compound & case & theory & remark & result \\
\hline
CHCHC(a) → CCHC(a) + H(a) on the Ru(0001) facet & - & optB88-vdW//rev-vdW-DF2 & not checked against measurements & reaction energy (each species adsorbed separately) 0.17 eV \\
InGaZnO$_{4}$ (amorphous, bare surface) & surface Ga atom (bonded to 3 O, and to Cl of the adsorbate; 1.2 Å below the adsorbate-free surface's top heavy atom) beside intact adsorbed TaCl5, adsorbed at a surface density of 0.86 × 10¹⁴ per cm² & r2SCAN ΔSCF on r2SCAN+rVV10 geometries & its lab check passed, but had no case like this; one small patch, and a learned potential made the glass; partly dissociated, with a bond stretched by over 18%; a bond of the surface opens & core-level Ga 2p3/2 binding-energy shift (relative to the substrate's own line) 0.95 eV; initial-state part of the Ga 2p3/2 shift (relative to the substrate's own line) 0.76 eV; final-state (screening) part of the Ga 2p3/2 shift (relative to the substrate's own line) 0.19 eV \\
α-cristobalite SiO2(101) with 4.9 F per nm² & etch step (*O)3SiF + CF2(g) → (*O)2SiF-CF2-*O (CF2 inserting into the Si-O back bond), 1.63 nm² cell & RPBE//r2SCAN+rVV10 & r2SCAN+rVV10 missed its lab check on barriers & activation barrier (from the adsorbed state) 0.76 eV; transition-state energy (relative to the separated reactants) 0.83 eV; reverse barrier 0.77 eV; overall barrier (largest rise from any state to a later one) 0.83 eV \\
amorphous HfO2 with 6.7 OH per nm² & trimethoxy(propyl)silane adsorbed, 1.19 nm² cell, gas at 10 Pa & transition-state theory on HSE06-D3(BJ)//r2SCAN+rVV10 & not checked against measurements; one patch of a glass that a learned potential made & log10 of the equilibrium fractional coverage by the intact molecule, ignoring reactions (250 °C) -1.9 \\